Crystal, Symmetry, Case, Functional, Remark, Result, experimental value
beta-Ga2O3, C2/m, -2.4% biaxial strain in the (100) plane, r²SCAN, -, strain energy Es 10.15 meV per atom; mean in-plane stress (negative in compression) -6.556 GPa, -
orthorhombic Mo2RuNi, "Cmmm, no. 65", -, PBEsol, -, lowest zone-centre optic mode frequency (negative when imaginary) 82.02 1/cm; λe-ph 0.440; electron mean free path λ (300 K) 6.826 nm, -
La2CuAu, Amm2, -, PBEsol, without LO-TO splitting, highest optical phonon frequency at Γ 125 1/cm, -
rutile-type ruthenia, -, -, PBEsol+DMFT, -, maximum long-time d-shell magnetic moment in the paramagnetic phase 0.671 μ_B; largest instantaneous d-electron local moment 1.669 μ_B; quasiparticle mass renormalization 1.702, -
tetragonal In2AsP, "P4/mmm, no. 123", -, GFN1-xTB (tight binding), -, maximum phonon frequency at Γ (simulation cell) 276.2 1/cm; ΔE_mix vs. Fm-3m InP and Fm-3m InAs -55.78 meV per atom, -
hexagonal CaRhP, "P-6m2, no. 187", -, HSE06, doubtful, D(E) averaged from about 0.2 eV below to about 0.2 eV above EF 0.641 states/eV per atom, -
monoclinic Ba2SrGa2AsP3, "Cm, no. 8", -, SevenNet-0 (machine-learned potential), -, lowest zone-centre optic mode frequency (negative when imaginary) 48.27 1/cm, -
rhombohedral NiPtBr6, "R-3, no. 148", -, vdW-DF-cx, not the ground state, maximum atom-resolved spin moment 1.212 μ_B, -
orthorhombic Nb2MoW, "Ama2, no. 40", -, HSE06, -, formation energy 0.1 eV per atom, -
cubic Ni2CoGa, "F-43m, no. 216", -, LDA, -, total magnetic moment per atom 0.4 μ_B/atom, -
AlNbO4, Pnc2, -, r2SCAN+D3(BJ)-ATM, doubtful, conduction-band effective mass 3.19 m_0, -
orthorhombic RbBa2TaO5, "Immm, no. 71", on the lattice of RbSr2TaO5, r²SCAN, -, mean nearest-neighbour distance 2.197 Å; average distance from the Ba site to its 7 nearest neighbors 2.623 Å, -
V2Ni, Fmmm, +2% biaxial strain in the (010) plane, PET-OMat-S (machine-learned potential), -, cell volume per atom 13 A^3/atom, -
orthorhombic Hf2TiRu3Al6, "Imm2, no. 44", -, PBEsol, -, formation energy -0.5 eV per atom, -
rhombohedral Zr2W2C3, "R-3m, no. 166", -, HSE06, -, D(E) averaged from about 0.2 eV below to about 0.2 eV above EF 0.277 states/eV per atom, -
tetragonal TiMoVCrC2, "P4mm, no. 99", -, PBEsol, -, c33 487.5 GPa; c44 134.1 GPa; Poisson's ratio (Voigt–Reuss–Hill average) 0.246; aggregate compressional wave velocity VP 8.380 km/s; transverse elastic wave velocity in the polycrystal 4.862 km/s; Debye temperature from elastic constants 724.2 K, -
monoclinic Hf3Zr5Al4, "Cm, no. 8", -, PBEsol, -, cell volume per atom 20 A^3/atom, -
tetragonal MgCdSc8Zr2, "I4/mmm, no. 139", "+1.6% biaxial strain in the (110) plane, other dimensions held", PET-OMat-S (machine-learned potential), -, strain energy Es 4.851 meV per atom; mean in-plane stress (negative in compression) 1.969 GPa, -
Ga3Al3P4As2, Pmm2, -, PBEsol, -, formation energy -0.4 eV per atom, -
tetragonal Sc3O4Br, "P4/mmm, no. 123", -, PBEsol, doubtful: the cell is unstable against strain in DFT, c11 228.2 GPa; c12 92.61 GPa; c13 19.24 GPa; c33 108.3 GPa; c44 -13.52 GPa, -
tetragonal SnSi2, "I41/amd, no. 141", +1.6% biaxial strain in the (110) plane, HSE06, -, calculated Eg (direct) 0.571 eV, -
tetragonal CsNaIn2Si2, "P4mm, no. 99", -, HSE06, -, D(E) averaged from about 0.2 eV below to about 0.2 eV above EF 0.126 states/eV per atom, -
monoclinic Ba4SnSiS8, "Pm, no. 6", -, optB86b-vdW, -, calculated Eg (direct) 2.421 eV, -
tetragonal Mg4Mn4SnSi2Ge, "I4mm, no. 107", -, LDA, -, cell volume per atom 16 A^3/atom, -
hexagonal LiBa2AgSb2, "P-6m2, no. 187", -, mBJ, -, hole effective mass (harmonic mean over directions) 0.164 m_0, -
orthorhombic Cs4Zn2SnSi, "Amm2, no. 38", -, LDA, -, calculated VBM–CBM gap 0.6 eV, -
cubic FeV, "Pm-3m, no. 221", -, HSE06, doubtful, total magnetic moment per atom 0.4 μ_B/atom, "saturation moment per atom = 0.49 μB (CuZn type, 0 K, ordered state)"
rhombohedral TaWMoP3, "R3, no. 146", -, PET-OMat-S (machine-learned potential), -, formation energy -0.6 eV per atom, -
orthorhombic RbNa2AgSO, "Pmn21, no. 31", -, HSE06, -, formation energy -0.9 eV per atom, -
tetragonal Mg2HfZr7Zn2, "I4mm, no. 107", -, MACE-MPA-0 (machine-learned potential), -, lowest zone-centre optic mode frequency (negative when imaginary) 67.42 1/cm, -
MnFe, Pmmn, -, PBEsol, -, calculated VBM–CBM gap 0.0 eV, -
2H-YCuO2, "P63/mmc, no. 194", -0.5% biaxial strain in the (0001) plane, PBEsol, -, calculated Eg (direct) 2.750 eV, -